monoclinic Ta$_3$Nb$_3$P$_4$N$_2$ (C2, No. 5); LAK (remark: doubtful: it includes the strain energy of another functional's geometry); ΔE$_{mix}$ vs. C2 TaNbP$_2$ and C2 TaNbN$_2$ 256.2 meV/atom
CsCl-type MgPd (Pm-3m), neutral Mg-on-Pd antisite, 32-atom cell; DFT-r2SCAN; mean density of states in a window of roughly ±0.4 eV centred on E$_F$ 0.349 states/eV per atom
HfMoAs4 (Cm), (010) surface, 10.1 Å film; DFT-r2SCAN (remark: doubtful: it includes the strain energy of another functional's geometry); surface energy γ 1.5 J/m^2
Nb$_2$O$_5$, V$_{O}$ (q = 0) (site 4 of 5) in a sheet, 28-atom cell; DFT-PBE (remark: doubtful); workfunction 4.8 eV
rhombohedral ZnTlGaO$_4$ (R3m, No. 160), N$_{O}$ (next to 1 Ga), 1 in 16; SevenNet-l3i5 (machine-learned potential); substitution energy E$_{sub}$ 3.7 eV
L12-ordered Fe$_3$Pt; DFT-PBEsol (remark: doubtful); Fermi velocity averaged over the Fermi surface 3.001 10⁵ m/s
CdO (Fm-3m), (001) surface, 11.8 Å film; DFT-HSE06; computed E$_g$ 1.0 eV [experimental value: bulk CdO (Fm-3m): optical gap 2.5 eV]
SnGeSe4, sheet; DFT-PBEsol; ionization potential 5.7 eV
B2 ScAg (Pm$\bar{3}$m, No. 221), (110) face, 7.2 Å film; revPBE; mean density of states in a window of roughly ±0.2 eV centred on E$_F$ 1.194 states/eV per atom
tetragonal LaFeSi (P4/nmm, No. 129); DFT-PBEsol; mean density of states in a window of roughly ±0.4 eV centred on E$_F$ 0.826 states/eV per atom
orthorhombic CoMnAs$_2$ (Pmn2$_1$, No. 31), (100) face, 6.9 Å film; DFT (LDA); magnetization M 0.7 μ_B/atom
cubic ZnN$_2$O$_6$ (Pa$\bar{3}$, No. 205); RPBE (remark: doubtful: it includes the strain energy of another functional's geometry); E$_{form}$ -0.5 eV atom⁻¹ [experimental value: formation enthalpy -483.7 kJ/mol, or -0.557 eV/atom (298 K)]
CsNiCl3-type CsCdBr$_3$, (10$\bar{1}$0) face, 6.6 Å film; DFT-PBEsol; electron affinity (EA) 2.5 eV
gamma-CuI (F$\bar{4}$3m, No. 216), (110) face, 19.0 Å film; DFT (LDA); ionization potential 4.9 eV [experimental value: CuI (F-43m): ionisation energy 6 eV (photoemission threshold)]
tetragonal Cd$_2$SiGeAs$_4$ (I$\bar{4}$, No. 82); DFT-PBEsol; crystal density 5.341 g/cc; average nearest-neighbor distance 2.441 Å; cell length a 5.908 Å; c-axis lattice parameter 11.14 Å; mean bond length at the Si site for 4-fold coordination 2.366 Å; mean bond length at the Ge site for 4-fold coordination 2.447 Å
orthorhombic Ta$_2$NbCN$_2$ (Amm2, No. 38), (010) face, 13.8 Å film; DFT-PBEsol (remark: doubtful: it includes the strain energy of another functional's geometry); surface energy γ 3.6 J/m^2